First-principles data

formula  case  theory  remark  adsorption energy (negative if bound) [eV]
α-quartz SiO2(0001) (9.7 geminal silanols per nm²) with adsorbed SiH3Cl  coverage 0.70 × 10¹⁴ cm⁻², molecular state  r2SCAN+rVV10  this method missed its lab check  -0.31